Simulation summary

According to HSE06-D3(BJ)//r2SCAN+rVV10, a neutral Si atom on In's site in clean InAs(001) beta2(2x4) (periodic surface cell, 2.96 nm²) (remark: r2SCAN+rVV10 missed its lab check; its electronic state is in doubt) has a segregation energy from the sixth atomic layer to the second atomic layer (a fourfold site) (negative if favourable) of -0.13 eV, a segregation energy from the sixth atomic layer to the second atomic layer (a threefold site) (negative if favourable) of -0.03 eV and a segregation energy from the sixth atomic layer to the fourth atomic layer (negative if favourable) of -0.11 eV.